Simulation summary

Compound  Space group  System  Functional  Remark  Result
hexagonal Ir₃Co  P-6m2, hexagonal  (11-20) facet, 6.7 Å slab  PBEsol  -  surface energy σ 3.3 J/m2
trigonal MgCd₂Zn₃Se₆  P3m1, trigonal  neutral selenium vacancy (site 2 of 6), 36-site supercell, all Δμ = 0 relative to the elemental phases  PBEsol  -  E_f 2.3 eV
NiAs-type magnesium telluride  P6₃/mmc, hexagonal  (11-20) facet, 6.3 Å slab  PBEsol  -  surface energy σ 0.6 J/m2
monoclinic Li₂MnBr₅  Cm, monoclinic  manganese-site titanium, 1 out of 4  HSE06  doubtful: the moment doesn't fit the electron count, so bands are partly filled on this k-mesh  computed maximum bandgap in the neighbourhood of the Fermi energy 1.071 eV; computed E_LUMO − E_HOMO 0.000 eV; net spin magnetization integrated over the cell 4 μB; largest atomic spin magnetic moment 4.348 μB
tetragonal Ti₅Rh₃  P4/mmm, tetragonal  titanium-site hafnium (site 1 of 3), 1 out of 20  r2SCAN-L  -  near-Fermi-level density of states (DOS, window half-width ≈ 0.4 eV) 0.830 states/eV per atom
Sr3AuSn3  P-1  neutral Sr vacancy (7-fold site), 28-atom cell  r2SCAN  -  mean outward NN displacement Δr around the defect 0.018 Å; largest host-atom relaxation distance 0.159 Å
rhombohedral Mg₃Y₄Bi  R-3m, rhombohedral  (11-20) facet, 8.0 Å slab  PET-OMAD-S (machine-learned potential)  -  surface energy σ 0.8 J/m2
orthorhombic WGa₂SbO₈  Cmmm, orthorhombic  -  PBEsol  -  mean atomic volume 11 Å³/atom
trigonal TiMo₃Se₂Te₆  P3m1, trigonal  tellurium-site sulfur (site 1 of 6), 1 out of 18  PET-OMat-S (machine-learned potential)  doubtful: it includes the strain energy of another functional's geometry  substitution energy E_sub -0.8 eV
AgCuNiSn  Ama2  -  HSEsol  -  near-Fermi-level density of states (DOS, window half-width ≈ 0.2 eV) 0.283 states/eV per atom
RhPdAs  -  (10-10) slab, thickness ≈ 11 Å, indices referred to the ordered cell, Ni substituted for the outermost Pd  PBEsol  -  WF 4.8 eV
triclinic ordered CdPb₂Sn₃Te₅Se₀.₅S₀.₅  P1, triclinic  -  r2SCAN  doubtful: it includes the strain energy of another functional's geometry  mixing enthalpy with respect to Cm CdPb₂Sn₃Te₅Se and Cm CdPb₂Sn₃Te₅S 0.183 meV atom⁻¹
triclinic Ga₃AlB₁₁P₁₅  P1, triclinic  -  WC  -  computed maximum bandgap in the neighbourhood of the Fermi energy 0.363 eV; computed E_LUMO − E_HOMO 0.363 eV
ZrNiIr  Imma  -  PET-OMat-S (machine-learned potential)  -  GH 85.81 GPa; Hill Young's modulus EH 225.3 GPa; highest phonon frequency at q = 0 for the cell used in the calculation 314.7 cm⁻¹; isotropic Poisson ratio (VRH) 0.313; speed of sound (longitudinal, polycrystalline) 5.073 km/s; aggregate shear-wave velocity VS 2.648 km/s
trigonal strontium zincate  P3₁21, trigonal  -  LDA  -  heat of formation -2.5 eV atom⁻¹
orthorhombic perovskite yttrium indate  -  indium-site mercury, 1 out of 8  r2SCAN+D3(BJ)  -  net spin magnetization integrated over the cell 1 μB; largest atomic spin magnetic moment 0.251 μB